Compound, Symmetry, Method, n(Nb 4d) per atom summed over filled states, Centroid of the occupied Nb 4d PDOS (EF = 0) [eV], n(Pd 4d) per atom summed over filled states, Centroid of the occupied Pd 4d PDOS (EF = 0) [eV], n(Cu 3d) per atom summed over filled states, Centroid of the occupied Cu 3d PDOS (EF = 0) [eV]
CuNbPd6, P4/mmm, DFT-r2SCAN, 3.9, -3.22, 9.3, -2.93, 9.8, -1.94